{"compound": "cobalt rhodium fluoride (CoRhF6)", "space_group": "R-3, #148", "system": "(11-20)-oriented surface, film 9.9 angstroms in thickness", "method": "HSE", "EA [eV]": 7.55}